DFT results

Crystal & Space group & System & Theory & Remark & Axial ⁹¹Zr hyperfine coupling b (A∥ = a + 2b) [MHz] \\
\hline
monoclinic ZrO2 & P21/c & N on O's site next to interstitial F, charge -1, spin 1/2, on the O site with 3 Zr at a mean 2.09 Å, about C1 symmetry, nucleus: Zr with 7 O at 2.05 to 2.29 Å, 4.4 Å from the atom with the most spin & DD-PBE0 on HSE06 geometries & this charge is never the stable one; the isotropic part lacks core polarization & -1.26 \\
HfZrO4 & Pc & N on O's site next to N on O's site, polar orthorhombic phase, Hf and Zr in alternate (001) planes, charge -1, spin 1/2, on the O site with 2 Hf and 1 Zr at a mean 2.11 Å and the O site with 2 Hf and 2 Zr at a mean 2.19 Å, about C1 symmetry, nucleus: Zr with 5 O at 2.06 to 2.29 Å and 2 N at 2.09 to 2.21 Å, 2.21 Å from the atom with the most spin & DD-PBE0 on HSE06 geometries & this charge is never the stable one; the isotropic part lacks core polarization & -0.22 \\